NaScIn2Cl6 in R3, neutral In interstitial, 30-atom cell, from the pure elements
functional: r2SCAN
formation energy: 1.73 eV

Nb3W in R-3m, neutral W vacancy, 32-atom cell, Nb-rich
functional: HSE06
remark: doubtful: it includes the strain energy of another functional's geometry
formation energy: 3.66 eV

orthorhombic HfMnMgSe4 in Imma, neutral Hf vacancy, 28-atom supercell, elemental reference states
functional: PBEsol
formation energy: 4.77 eV

tetragonal PtIr2Zr in P4/mmm, neutral Pt vacancy, 32-atom supercell, elemental reference states
functional: r2SCAN
formation energy: 3.47 eV

cubic InCa3O in Pm-3m, neutral In vacancy, 35-atom supercell, elemental reference states
functional: r2SCAN+D4
formation energy: 1.92 eV

tetragonal BiSn3Mg4Sr2 in P-4m2, neutral Mg vacancy (site 2 of 3), 30-atom supercell, elemental reference states
functional: PBEsol
formation energy: 1.52 eV

hexagonal In2RhY6 in P-62m, neutral In self-interstitial, 27-atom supercell, elemental reference states
functional: r2SCAN
formation energy: -0.01 eV

orthorhombic Ni12FeMn3 in Cmmm, neutral Mn vacancy (site 1 of 2), 32-atom supercell, elemental reference states
functional: PBEsol
formation energy: 2.18 eV

orthorhombic Cu3La4S4O4 in Fmm2, neutral Cu vacancy (site 2 of 2), 30-atom supercell, elemental reference states
functional: SOGGA
remark: doubtful: it includes the strain energy of another functional's geometry
formation energy: 1.18 eV

trigonal V2Nb3TaC3 in P3m1, neutral vanadium vacancy (site 1 of 2), 36-atom supercell, elemental reference states
functional: PBEsol
formation energy: 4.48 eV

congolite (iron chlorine boracite), neutral B vacancy (site 2 of 3), 48-atom supercell, elemental reference states
functional: r2SCAN+rVV10
formation energy: 6.04 eV

monoclinic ditungsten trinitride (W2N3) in Cm, neutral N vacancy (site 2 of 4), W-rich case, periodic cell with 30 atoms
functional: PET-MAD-S 1.6 (machine-learned potential)
formation energy: 1.29 eV

tetragonal Ga3AuNi4 in P4/mmm, neutral Au-on-Ga antisite (site 1 of 3), 32-atom supercell, elemental reference states
functional: PBEsol
formation energy: 0.93 eV

r-boron nitride in R3m, neutral He in an interstitial position, B-rich case, periodic cell with 50 atoms
functional: LDA
remark: doubtful: it includes the strain energy of another functional's geometry
formation energy: 0.85 eV

tetragonal PdTl2Br4 in P4/mmm, neutral Br-on-Tl antisite, 28-atom supercell, elemental reference states
functional: HSE06
formation energy: 3.84 eV

monoclinic Al3Ga3P4As2 in Cm, neutral Al vacancy (next to 4 P), 36-atom supercell, elemental reference states
functional: PBEsol
remark: doubtful
formation energy: 4.68 eV

tetragonal FeRuCaP2 in I-4m2, neutral Ru-on-P antisite, 25-atom supercell, elemental reference states
functional: SevenNet-0 (machine-learned potential)
formation energy: 2.91 eV

trigonal Al2CeGe2 in P-3m1, neutral Ce vacancy, 30-atom supercell, elemental reference states
functional: HSE06
remark: doubtful: it includes the strain energy of another functional's geometry
formation energy: 1.08 eV

Pb3SnSe3Te in Amm2, neutral Pb vacancy (next to 5 Se and 1 Te), 32-atom cell, from the pure elements
functional: PBEsol
formation energy: 1.72 eV

trigonal Zn3Cd3SSe5 in P3m1, neutral Cd vacancy (site 3 of 3), 36-atom supercell, elemental reference states
functional: r2SCAN
formation energy: 3.44 eV

Pd5Ag4 in I4/mmm, neutral Ag vacancy, 27-atom cell, Ag-rich
functional: PET-OMat-S (machine-learned potential)
formation energy: 1.32 eV

orthorhombic Cr2MnTeO8 in Cmmm, neutral O vacancy (next to 1 Cr, 1 Mn and 1 Te), 24-atom supercell, elemental reference states
functional: HSE06
remark: not the ground state; doubtful: it includes the strain energy of another functional's geometry
formation energy: 2.50 eV

TaWN in P31m, neutral N vacancy (site 2 of 2), 27-atom cell, from the pure elements
functional: PET-OMAD-S (machine-learned potential)
formation energy: 2.35 eV

monoclinic Bi5Sb7 in Cm, neutral Sb vacancy (site 1 of 5), Bi-rich case, periodic cell with 36 atoms
functional: optB86b-vdW
remark: doubtful: it includes the strain energy of another functional's geometry
formation energy: 1.24 eV

AlB2-type hafnium diboride, neutral B vacancy, Hf-rich case, periodic cell with 24 atoms
functional: PBEsol
formation energy: 2.20 eV

orthorhombic Pd4Zr3P4 in Immm, neutral P self-interstitial, 33-atom supercell, elemental reference states
functional: r2SCAN+SOC
remark: doubtful: it includes the strain energy of another functional's geometry
formation energy: 1.50 eV

monoclinic Al6WTi in C2/m, neutral N in an interstitial position, 24-atom supercell, elemental reference states
functional: LDA
remark: doubtful: it includes the strain energy of another functional's geometry
formation energy: -0.52 eV

PtPdAg14 in Amm2, neutral Ag vacancy (site 4 of 7), 32-atom cell, from the pure elements
functional: PBEsol
formation energy: 0.89 eV

cubic Sc4As3Se in Pm-3m, neutral Se self-interstitial, 32-atom supercell, elemental reference states
functional: PBEsol
formation energy: 3.88 eV

orthorhombic Al4GaSe7 in Pmn21, neutral Al-on-Se antisite (site 1 of 4), 24-atom supercell, elemental reference states
functional: PBEsol+D3(BJ)
remark: doubtful: it includes the strain energy of another functional's geometry
formation energy: 1.57 eV

triclinic AgAu2Pd4 in P1, neutral Pd vacancy (site 8 of 8), 28-atom supercell, elemental reference states
functional: HSE06
remark: doubtful: it includes the strain energy of another functional's geometry
formation energy: 1.25 eV

Pb2CdSnSe4 in R-3m, neutral Pb vacancy, 32-atom cell, from the pure elements
functional: HSE06
remark: doubtful: it includes the strain energy of another functional's geometry
formation energy: 1.35 eV